Simulation summary

Crystal	Space group	Case	Method	Remark	Isotropic ²⁹Si hyperfine coupling a [MHz]	Axial ²⁹Si hyperfine coupling b (A∥ = a + 2b) [MHz]
elemental silicon	-	B in an interstitial position (Bᵢ), charge 0, spin 1/2, about Cs symmetry, nucleus: Si with 4 Si at 2.33 to 2.36 Å, 3.26 Å from the atom with the most spin	PBEsol on HSE06 geometries	this charge is never the stable one; the isotropic part lacks core polarization	-59.8	-13.5
4H-carborundum	P6₃mc	vacancy-Cl pair (Va_Si–Cl_C), 4H polytype, charge +2, spin 3/2, on the hexagonal site of Si and the quasi-cubic site of C, about Cs symmetry, nucleus: Si with 4 C at 1.85 to 1.89 Å, 1.85 Å from the atom with the most spin, mean of 2 alike	DD-PBE0 on HSE06 geometries	a state with opposed spins is lower; the ground state is unsure; the isotropic part lacks core polarization	10.1	0.10